First-principles data

We ran BEEF-vdW on rev-vdW-DF2 geometries on an ordered monolayer of the alkene C6H12 (Si-H* + R-CH=CH2 → Si-CH2CH2R*, R = butyl) on H-capped Si(110) (every first-layer Si bearing a single H) (remark: this kind of calculation missed its lab check) and found that its optimal packing density in terms of energy per molecule, comparing 3.19 and 4.79 is 4.79 molecules/nm².
We ran BEEF-vdW on rev-vdW-DF2 geometries on an ordered monolayer of the phosphonic acid C7H9O3P (R-PO(OH)2 → RPO3H* + ½ H2, R = benzyl) on clean tantalum (110) surface (remark: this kind of calculation missed its lab check) and found that its packing density with the lowest energy per molecule among 3.72, 4.35 and 5.21 is 3.72 molecules/nm².
We ran BEEF-vdW on rev-vdW-DF2 geometries on an ordered monolayer of the thiol C2H6S (R-SH → RS* + ½ H2, R = ethyl) on clean iridium (111) surface (remark: this kind of calculation missed its lab check) and found that its packing density with the lowest energy per molecule among 3.93, 4.49 and 5.24 is 3.93 molecules/nm².
We ran r2SCAN+rVV10 on rev-vdW-DF2 geometries on an ordered monolayer of the phosphonic acid C12H27O3P (R-PO(OH)2 → RPO3H* + H*, R = dodecyl, H* on a surface anion) on rutile SnO<sub>2</sub>, clean (110) surface (remark: this kind of calculation missed its lab check; sensitive to the slab's thickness; at one density or more, not every molecule is bonded to the surface; at one density or more, a proton has passed between the heads, so the equation gives their average form; at one density or more, protons moved, so the layer isn't quite the equation's product) and found that its packing density with the lowest energy per molecule among 2.33, 3.11 and 4.66 is 2.33 molecules/nm².
When an ordered monolayer of the phosphonic acid C11H26NO3P (R-PO(OH)2 → RPO3H* + ½ H2, R = 11-aminoundecyl) on clean nickel (111) surface is calculated with rev-vdW-DF2 (remark: this kind of calculation missed its lab check), the packing density with the lowest energy per molecule among 3.21, 3.85 and 4.81 is 4.81 molecules/nm².
When an ordered monolayer of the phosphonic acid C12H24F3O3P (R-PO(OH)2 → RPO3H* + ½ H2, R = 12,12,12-trifluorododecyl) on clean rhodium (111) surface is calculated with rev-vdW-DF2 (remark: this kind of calculation missed its lab check), the packing density with the lowest energy per molecule among 3.22, 4.02 and 4.6 is 4.02 molecules/nm².
We ran rev-vdW-DF2 on an ordered monolayer of the amine C4H11N (R-NH2 → RNH2*, R = butyl) on bare Re(0001) (remark: this kind of calculation missed its lab check) and found that its packing density with the lowest energy per molecule among 3.81, 4.36 and 5.08 is 3.81 molecules/nm².
When an ordered monolayer of the carboxylic acid C13H26O2 (R-COOH → RCOO* + ½ H2, R = dodecyl) on bare Ti(0001) is calculated with rev-vdW-DF2 (remark: this kind of calculation missed its lab check; r2SCAN+rVV10's magnetism here may be an artefact; at one density or more, a carboxylate has bent over, and binds through its carbon too; at one density or more, without spin, though the layer may be magnetic), the packing density with the lowest energy per molecule among 3.85, 4.49 and 5.39 is 3.85 molecules/nm².
When an ordered monolayer of the phosphonic acid C10H6F17O3P (R-PO(OH)2 → RPO3H* + H*, R = 1H,1H,2H,2H-perfluorodecyl, H* on a surface anion) on bare tetragonal SrTiO3(001), TiO2-ended is calculated with r2SCAN+rVV10 on rev-vdW-DF2 geometries (remark: this kind of calculation missed its lab check), the packing density with the lowest energy per molecule among 1.65, 2.2 and 3.3 is 1.65 molecules/nm².
When an ordered monolayer of the alkyne C8H6 (Ge-H* + R-C≡CH → Ge-CH=CHR*, R = phenyl) on H-capped Ge(111) (every first-layer Ge bearing a single H) is calculated with optB88-vdW on rev-vdW-DF2 geometries (remark: this kind of calculation missed its lab check), the optimal packing density in terms of energy per molecule, comparing 3.61 and 4.81 is 4.81 molecules/nm².
We ran BEEF-vdW on rev-vdW-DF2 geometries on an ordered monolayer of the thiol C2H6S (R-SH → RS* + H*, R = ethyl, H* on a surface anion) on bare AlN(10-10) (remark: this kind of calculation missed its lab check) and found that its packing density with the lowest energy per molecule among 2.59, 3.24 and 4.32 is 3.24 molecules/nm².
When an ordered monolayer of the thiol C11H24OS (R-SH → RS* + H*, R = 11-hydroxyundecyl, H* on a surface anion) on bare rutile TiO2(110) is calculated with optB88-vdW on rev-vdW-DF2 geometries (remark: this kind of calculation missed its lab check; sensitive to the slab's thickness; at one density or more, not every molecule is bonded to the surface; at one density or more, protons moved, so the layer isn't quite the equation's product), the packing density with the lowest energy per molecule among 2.61, 3.49 and 5.23 is 3.49 molecules/nm².